inverse Heusler Mn2CoAl [F-43m, no. 216], (110) facet, film thickness 6.0 Å | SCAN | maximum site-projected spin moment: 3.808 Bohr magnetons